When gaseous NiOCl2 is calculated with PW6B95-D3(BJ)//ωB97X-D3(BJ) (remark: the singlet is spin-contaminated, so the true gap may be twice this), the energy of the singlet relative to the quintet is 28.4 kJ/mol.